Crystal, Symmetry, Case, Theory, Remark, Isotropic ⁸⁹Y hyperfine coupling a [MHz], Axial ⁸⁹Y hyperfine coupling b (A∥ = a + 2b) [MHz]
cubic Y2O3, #206, "O vacancy neighboring a Si-on-Y substitution, charge 0, spin 1/2, on the Y site with 6 O at a mean 2.28 Å, about C1 symmetry, nucleus: Y with 5 O at 2.14 to 2.36 Å, 3.83 Å from the atom with the most spin", PBEsol on HSE06 geometries, this charge is never the stable one; the isotropic part lacks core polarization, -12.7, -1.49